DFT results

crystal; symmetry; case; functional; remark; result
NiCr₄InSe₈; F4̄3m; -; vdW-DF2; doubtful: the cell isn't fully relaxed; E_form -0.48 eV atom⁻¹
AlCu₂Nb; P4/mmm; -; GGA-PBEsol; -; E_form -0.13 eV atom⁻¹
Ag₂LaO₄; I4₁/a; -1.5% (001) biaxial strain; r2SCAN meta-GGA; -; "a 5.993 Å; lattice constant c 10.53 Å; ρ 7.350 g/cm^3; mean distance to the closest neighbouring atom 2.116 Å; shortest Ag–X distance (X in the first shell) 2.051 Å; longest center-to-vertex distance in the Ag coordination polyhedron 2.080 Å"
Ga₇Nb₁₀; P3̄1m; -; GGA-PBEsol; -; "stiffness matrix element C33 311.5 GPa; stiffness matrix element C44 81.06 GPa; Poisson's ratio from the Hill-averaged bulk and shear moduli 0.270; longitudinal sound speed in the polycrystalline material 5.983 km/s; polycrystalline shear wave velocity 3.358 km/s; Debye temperature Θ_D from the average sound velocity 437.0 K"